## alpha-Al₂O₃ in R3̄c, Ca_Al center, charge state -1, free-carrier scattering neglected, defect concentration 1 × 10²⁰ cm⁻³
HSE06 (partly with r²SCAN force constants) + T-matrix and Boltzmann transport results
remark: the same calculation in r2SCAN missed its lab check on dopants that give free carriers; the defect's scattering is probably a little low
lattice thermal conductivity at 300 K (perpendicular to c): 30.2 W/(m K)
lattice thermal conductivity at 300 K (along c): 30.4 W/(m K)

## CF₃COOH/a-SiO₂ with 4.1 surface Si-CH₃ groups per nm², molecular adsorption, coverage 0.69 nm⁻²
rev-vdW-DF2//r²SCAN+rVV10 results
remark: not checked against measurements; one small patch, and a learned potential made the glass
adsorption energy (negative if bound): -0.60 eV

## gaseous ReOCl3, name: trichlorooxorhenium
ωB97M-V//ωB97X-D3(BJ) results
Re 5d share of the orbital emptied by vertical ionization: 55 %
Cl 3p share of the orbital emptied by vertical ionization: 36 %
O 2p share of the orbital emptied by vertical ionization: 6 %
root-mean-square radius of the orbital emptied by vertical ionization: 1.8 Å

## acetylacetone (enol) adsorbed on bare monoclinic ZrO2(-111), molecular adsorption, coverage 0.75 nm⁻²
r²SCAN+rVV10 results
remark: at best metastable, as a reacted form is lower in r2SCAN+rVV10
deformation energy of the surface: 1.49 eV
deformation energy of the adsorbate: 2.54 eV
interaction energy of the deformed adsorbate and surface: -5.73 eV
nonlocal dispersion term of the adsorption energy: -0.53 eV

## T-phase (P4mm) PbTiO₃ (001) layer between two grounded V (001) contacts, abrupt interfaces, bcc V metal strained to match a single-domain, TiO₂-terminated film of 17 cation planes
LDA on r²SCAN+rVV10 geometries results
remark: the same calculation in HSE06 missed its lab check; the electrode is strained by up to 7.9%; sensitive to the k-mesh; carriers spilled into the film in r2SCAN+rVV10, so barriers and fields reflect a pinned band edge, not the interface
electron barrier (interface that the polarization points away from): -0.02 eV
electron barrier (interface that the polarization points toward): -0.34 eV
hole barrier (interface that the polarization points away from): 1.61 eV
hole barrier (interface that the polarization points toward): 1.92 eV

## free-standing HfO₂ slab (parent phase: non-polar orthorhombic Pbcn, orientation: (111), cation layers: 5), indexed with a = 4.9 Å, b = 5.7 Å, c = 5.2 Å, coverage of 1 HF per 48 Å² on each surface
r²SCAN+rVV10 results
remark: not checked against measurements
surface energy (mean of both faces, relative to the crystal and free HF at 0 K): 0.80 J/m²
energy relative to the bulk monoclinic (P21/c) phase and free HF at 0 K: 360.5 meV per cation
energy of the crystal that it was cut from relative to the bulk monoclinic (P21/c) phase: 120.4 meV per cation
energy change from the bare film (per HF taken up, negative if favorable): -2.724 eV

## rutile SnO₂, (F_O + Al_Sn) complex, most stable geometry for each charge state
DD-r²SCAN results
remark: its two charges lie on unlike sites or axes; not checked against measurements
transition level above valence band (+1/0): 0.99 eV
pressure coefficient of the transition level's height above the valence band (+1/0): -6 meV/GPa
pressure coefficient of the transition level's depth below the conduction band (+1/0): 60 meV/GPa

## iPr-amd* + CH₃CH₂OH* → HiPr-amd* + CH₃CH₂O* on the Cu(111) surface, HiPr-amd: N,N'-diisopropylacetamidine, iPr-amd: N,N'-diisopropylacetamidinate
harmonic transition-state theory on RPBE//rev-vdW-DF2 results
log10 of the forward rate constant in s⁻¹ (200 °C, per site at unit coverages): 6.1
log10 of the forward rate constant in s⁻¹ (300 °C, per site at unit coverages): 6.9
log10 of the forward rate constant in s⁻¹ (400 °C, per site at unit coverages): 7.5
log10 of the backward rate constant in s⁻¹ (300 °C, per site at unit coverages): 4.5

## substitutional Ni at the Al site 4.4 Å below the Al/Ir-terminated IrAl(110) surface
rev-vdW-DF2 results
remark: this method missed its lab check on pure metals
substitution energy (Ni taken from ferromagnetic solid Ni, Al returned to solid Al): 2.32 eV

## 4H-SiC(0001), with one OH on each top Si atom, band of the Si-O stretch of OH bonded to Si (mixed with the motion of the slab's own bonds; the higher in wavenumber of 2 such; one mode per cell), 1.0 nm² cell
rev-vdW-DF2 results
remark: not checked against measurements; an idealized termination
infrared intensity (per cell, field normal to the surface): 350 km/mol

## hexagonal Al₃Y in P6₃/mmc, at stoichiometry
PBEsol + transition-state theory with r²SCAN vibrations results
remark: the same calculation in r2SCAN missed its lab check on diffusion in compounds; a lower path may exist
Arrhenius activation energy at 300 °C of the net-transport (not tracer) diffusivity of Y (in the basal plane): 5.42 eV
log10 of the net-transport (not tracer) diffusivity of Y in cm²/s at 100 °C (in the basal plane): -69.4
log10 of the net-transport (not tracer) diffusivity of Y in cm²/s at 300 °C (in the basal plane): -44.0
log10 of the net-transport (not tracer) diffusivity of Y in cm²/s at 400 °C (in the basal plane): -36.9

## amorphous InGaZnO₄ with a low mass density of 4.75 g cm⁻³, O atom (of a hydroxyl; neighbours Ga at 1.85 Å (which has 4 O), Zn at 1.93 Å (4 O); H at 1.014 Å; 1.01 Å from the defect) at interstitial H (charge -1; as a hydroxyl; nearest metals Ga at 2.3 Å, Zn at 2.5 Å, Ga at 2.7 Å, Ga at 2.8 Å and Zn at 3.0 Å)
HSE06 on r²SCAN geometries results
remark: such values missed their lab check; a learned potential made the glass; it may ionize in a larger cell; metals trap two of the electrons, and in HSE06 such forms are almost never as stable as charge +1; includes a lasting rearrangement of the glass
quadrupole coupling C_Q of ¹⁷O: 6.11 MHz
field-gradient asymmetry η: 0.31

## the gas-phase silylation RuOF4 + Si2H6 → RuO(SiH3)F3 + SiH3F
PBE0-D3(BJ)//ωB97X-D3(BJ) results
remark: not checked against measurements; a species has a lower, rearranged form
reaction enthalpy at 298 K: -215.8 kJ/mol

## β-Si₃N₄(0001) with surface densities of 6.0 nm⁻² for NH₂ and 6.0 nm⁻² for NH, band of the twist of NH2 bonded to two Si (mixed with the Mo-N stretch of N bonded to Mo and Si; one mode per cell) at the reacting site before the step N-MoF5* + N2H4 → N-MoF4(NHNH2)* + HF (earlier: MoF6 binds at N-H and loses F as HF; one surface proton had also moved), slab model with a cell area of 1.5 nm²
rev-vdW-DF2 results
remark: not checked against measurements
infrared intensity (per cell, field normal to the surface): 13 km/mol

## Al₃O₃N in the amorphous state, one H2O molecule, most stable site in a single supercell, center 1.6 Å from the nearest unperturbed host atom, shortest guest–host distance d(H–O) = 1.52 Å
rev-vdW-DF2 on r²SCAN+rVV10 geometries results
remark: not checked against measurements; a learned potential made the glass; bonds of the glass change; for the intact gas, which may also react with the glass
solution energy (from the free gas, negative if bound): 0.33 eV

## bare (0001) face of ruthenium, reaction Ru(EtCp)(dmpd) → C14H19Ru* + H* (by C-H scission; Ru(EtCp)(dmpd) = (2,4-dimethylpentadienyl)(ethylcyclopentadienyl)ruthenium) at a full inhibitor layer of butanal (bound by butanal → C4H7O* + ½ H2; 3.8 per nm²), 10 Pa gas pressure, 1.57 nm² cell
transition-state theory on rev-vdW-DF2//r²SCAN+rVV10 results
remark: not checked against measurements; with estimated vibrations
Arrhenius activation energy of the reaction from the adsorbed state (250 °C): 1.20 eV
log10 of the rate constant of the reaction from the adsorbed state in s⁻¹ (250 °C): 2.5
log10 of the reverse rate constant in s⁻¹ (250 °C): 11.6
log10 of the reaction probability per collision (250 °C): -11.7

## dissociative attachment of a free electron to AlF₂I (gas phase, products AlFI⁻ and F)
ωB97M-V//ωB97X-D3(BJ) results
remark: not checked against measurements
thermochemical threshold energy at 0 K: 4.03 eV

## Pca2₁ HfO₂ with 6.25% Ce on the cation sites, film orientation (001), biaxial strain -1%, alloy model: one Hf₃₀Ce₂O₆₄ SQS, domain state: single, tensor axes: 1 = long axis, 3 = P direction from the fluorite reference
DFT-LDA results
remark: not checked against measurements
piezoelectric constant d33,f of a clamped film (along its normal): -3.16 pm/V

## the gas-phase reaction GaCp + H2O → Ga(OH) + CpH
PBE0-D3(BJ) results
remark: not checked against measurements
reaction enthalpy at 298 K: 55.2 kJ/mol
reaction entropy at 298 K and 1 bar: 29 J/(mol K)

## W_2/H:Si(100)-(2×1), each dimer atom singly H-capped, lowest-energy configuration found, surface reaction allowed
GGA-PBEsol results
remark: the same calculation in r2SCAN+rVV10 missed its lab check; it reacts with the surface, and a lower structure may well be missing
energy per atom relative to the bulk metal: 2.78 eV
binding energy per atom against free atoms (positive if bound): 6.36 eV

## O interstitial defect near the interface between SiO₂ and the underlying Si₃N₄, 1.9 Å deep in the amorphous SiO₂ measured from interface #1, number of Si bonds 2 for charge +2 e and 2 for charge -2 e
r²SCAN results
remark: one site in one model; includes a wider rearrangement of the stack; the defect moves or rebonds away from this site; not converged with the cell's size; the same calculation in HSE06 missed its lab check
transition level above valence band of amorphous Si3N4 (+1/0): 0.33 eV

## gallium-doped Si₃Ge (P-4m2) containing 3.8×10²⁰ cm⁻³ of substitutional Ga_Ge (3.12% of that sublattice), non-SOC calculation, ordered alloy host at its undoped r2SCAN lattice constants, periodic neutral impurity array
LAK on r²SCAN geometries results
remark: not checked against measurements
band velocity relative to the undoped band's (corrected for the array's band folding, at the Fermi surface): 0.97
spectral weight kept by the unfolded band (at the Fermi surface): 91 %
share of the band on Ga (at the Fermi surface): 4.0 %
share of the band on the replaced atom before doping (at the Fermi surface): 1.1 %

## a-In–Ga–Zn–O with cation ratio In:Ga:Zn = 1:3:6, O atom (bonded to 2 Ga and 1 Zn; 2.92 Å from the defect) at interstitial H (charge +1; as a hydroxyl; nearest metals Ga at 2.4 Å, Zn at 2.4 Å, Ga at 2.6 Å, In at 2.9 Å and Ga at 3.1 Å)
r²SCAN results
remark: not checked against measurements; a learned potential made the glass; without the cell's charged background, about 0.2 eV higher per unit of positive charge; with the core hole its sign may differ
initial-state O 1s binding-energy shift (relative to its element's mean in the defect-free film): 0.03 eV
initial-state O 1s binding-energy shift (relative to the same atom without the defect): 0.05 eV

## gas-phase electron-impact dissociative ionization W(CO)₄(PH₃) + e⁻ → PH₃⁺ + W(CO)₄ + 2e⁻
r²SCAN-D4//ωB97X-D3(BJ) results
remark: not checked against measurements
thermochemical threshold energy at 0 K: 11.30 eV

## monoclinic ordered Hf₀.₅Zr₀.₅O₂ in Pc, (Hᵢ + v_Zr) complex, ordered alloy, lowest-energy configuration for each charge state
DD-r²SCAN results
remark: not checked against measurements
relaxation volume (charge -1, Fermi level at the valence band top): 4.5 Å³
relaxation volume (charge -1, Fermi level at the conduction band bottom): 2.4 Å³
slope of the formation energy with tensile biaxial strain in the (001) plane (charge -1, Fermi level at the valence band top): 14 meV/%
slope of the formation energy with tensile strain under uniaxial stress along [100] (charge -1, Fermi level at the valence band top): 78 meV/%

## aqueous cleavage of the Ga-O bond of Ga(OH)2(H2O)-OSn(OH)3 (a cluster model of an oxide of In, Ga, Zn or Sn, such as IGZO or ITO) by oxalic acid, 3 added explicit waters, c(etchant) = 1 mol/L, via initial addition of the new group to the metal
ωB97M-V/SMD//B3LYP-D4 results
remark: this method missed its lab check; includes the metal's uptake of water; the metal may hold too few waters; forms with a further bridge, which can be much lower, were left out
Gibbs energy of the product complex relative to the separated reactants (25 °C): -93.9 kJ/mol

## amorphous In-Ga-Zn oxide (In:Ga:Zn = 1:4:1), Ga atom (bonded to 4 O; 3.89 Å from the defect) at an O vacancy holding one H (charge +1; as H on metal; the missing O was bonded to 3 Ga; nearest metals Ga at 1.8 Å, Ga at 2.0 Å, Ga at 2.2 Å, Ga at 3.1 Å and Zn at 3.1 Å)
LAK on r²SCAN geometries results
remark: such values missed their lab check; a learned potential made the glass; the sign means little, as η is near 1
quadrupole coupling C_Q of ⁷¹Ga: 11.2 MHz

## non-crystalline TiO₂ with 4.1 surface OH groups per square nanometer, reaction O-H* + MoOF4 → O-MoOF3* + HF, 1.46 nm² periodic slab model
r²SCAN+rVV10 results
remark: one patch of a glass that a learned potential made
H-F distance at the transition state (a bond that the reaction forms): 1.31 Å
Mo-O distance at the transition state (a bond that the reaction forms): 1.90 Å
O-H distance at the transition state (a bond that the reaction breaks): 1.09 Å
Mo-F distance at the transition state (a bond that the reaction breaks): 2.97 Å
lower bound on the transition state's imaginary frequency: 87 cm-1
zero-point correction to the transition-state energy (relative to the separated reactants): -0.01 eV

## wurtzite BeO in P63mc, P on Be's site, charge +3, no free-carrier scattering, 1e20 defects/cm³, averaged over directions
HSE06 (partly with r²SCAN force constants) + T-matrix and Boltzmann transport results
remark: the same calculation in r2SCAN missed its lab check on dopants that give free carriers; the defect's scattering is probably a little low; from a small supercell, whose images affect the defect strongly; the force constants are rough
lattice thermal conductivity at 300 K (with only the defect's force-constant change): 167 W/(m K)

## amorphous ternary oxide containing indium and zinc in a mole ratio of 1 to 2, O atom (bonded to 1 In and 3 Zn; 3.74 Å from the defect) at an O vacancy holding one H (charge +1; as H on metal; the missing O was bonded to 1 In and 2 Zn; nearest metals Zn at 1.9 Å, In at 2.0 Å, Zn at 2.0 Å, In at 3.2 Å and Zn at 3.3 Å)
LAK on r²SCAN geometries results
remark: such values missed their lab check; a learned potential made the glass
quadrupole coupling C_Q of ¹⁷O: -1.47 MHz

## a-In–Ga–Zn–O with cation ratio In:Ga:Zn = 2:1:1, O atom (bonded to 2 In and 2 Ga; to 2 In and 1 Ga without the defect; 3.33 Å from the defect) at an O vacancy (charge 0; the missing O was bonded to 2 In and 2 Zn; nearest metals In at 1.3 Å, In at 1.8 Å, Zn at 2.3 Å, Zn at 2.7 Å and Ga at 3.5 Å)
r²SCAN results
remark: such values missed their lab check; a learned potential made the glass; includes a lasting rearrangement of the glass
quadrupole coupling C_Q of ¹⁷O: -2.23 MHz
field-gradient asymmetry η: 0.51

## a-In–Ga–Zn–O with cation ratio In:Ga:Zn = 4:1:1, H atom (neighbours In at 1.78 Å (which has 5 O); nearest O at 2.70 and 2.72 Å) at an O vacancy holding one H (charge 0; as H on metal; the missing O was bonded to 2 In, 1 Ga and 1 Zn; nearest metals Zn at 2.0 Å, In at 2.3 Å, In at 2.3 Å, Ga at 2.3 Å and Ga at 3.3 Å)
r²SCAN results
remark: a learned potential made the glass; it may ionize in a larger cell; this form is never the stable one in HSE06
net s spin on the atom (in its PAW sphere): 0.007 electrons